Calculations on monoclinic BiInSb2Te6 [Cm] with PBE+D3(BJ) yield a formation energy of -0.18 eV/atom.
With DFT-LDA, we obtain for trigonal HfSeTe [P3m1] a formation energy of -1.07 eV/atom.
Calculations on a 2D sheet of monoclinic SbP2 [P2_1/m] (1-layer) with PET-MAD-S 1.6 (machine-learned potential) (remark: doubtful: it includes the strain energy of another functional's geometry) yield a formation energy of 0.25 eV/atom.
Calculations on NbW2 [Fmmm] with MACE-MPA-0 (machine-learned potential) yield a formation energy of -0.06 eV/atom.
Calculations on monoclinic NbWS4 [C2/m] with PBE+D3(BJ) yield a formation energy of -1.05 eV/atom.
With PET-OMat-S (machine-learned potential), we obtain for trigonal FeCo3Pd2 [P3m1] a formation energy of 0.06 eV/atom.
With WC, we obtain for hexagonal Hf12CoAgBi4 [P-62m] (remark: doubtful: it includes the strain energy of another functional's geometry) a formation energy of -0.23 eV/atom.
With r2SCAN+rVV10, we obtain for triclinic GaAl2PSbAs [P1] a formation energy of -0.45 eV/atom.